First-principles data

Q: What does rev-vdW-DF2 give for the band of the rock of CH3 bonded to C (mixed with the rock of CH3 bonded to N; C-C stretch of CH3 bonded to C; the highest in wavenumber of 3 such; 3 modes per cell) at the reacting site before the step O-H* + O-Hf(NEtMe)3* → (O)2Hf(NEtMe)2* + HNEtMe (earlier: Hf(NEtMe)4 binds at O-H and loses NEtMe as HNEtMe) on amorphous SiO2 surface model (OH coverage = 4.1 nm⁻²) (A_cell = 1.5 nm²) (remark: not checked against measurements; one small patch, and a learned potential made the glass)?
A: The absolute IR intensity A per cell (E-field perpendicular to the surface) is 2.4 km/mol.